crystal; space group; system; functional; shear modulus G [GPa]; Young's modulus [GPa]
RhPtGe; Pnma; -; r2SCAN meta-GGA; 54; 148
MnFeO₃(OH); P2; -; r²SCAN+rVV10; 110; 278
HfNiB; Pnma; -; r2SCAN meta-GGA; 123.4; 311
K₂NaYF₆ double perovskite; -; -; GGA-PBE; 17.9; 46
HgF; I4/mmm; -; r2SCAN meta-GGA; 16; 43.1
V₃Mo₃SnSi; R3; -; GGA-PBE; 108; 276
LiIn; P6₃/mmc; -; r2SCAN meta-GGA; 18; 46
ScPt₄AgGe; P4/mmm; no spin; r2SCAN meta-GGA; 62; 167
orthorhombic BaCl₂; -; -; r2SCAN meta-GGA; 13; 35
Ti₃SnB₄; R-3m; -; r2SCAN meta-GGA; 111; 277
RbYbI₃; Pnma; -; r²SCAN+rVV10; 9; 23
ReRu₂Rh₂Ir₃; Cmmm; -; GGA-PBE; 205; 508
cubic Na₃Bi; -; -; r²SCAN+rVV10; 12; 31
PtAu₈In; Cmmm; -; r2SCAN meta-GGA; 25; 72
AlCrF₆; R-3; -; r²SCAN+U; 56.1; 117
V₄AlGeC₂; P-6m2; -; r2SCAN meta-GGA; 129; 315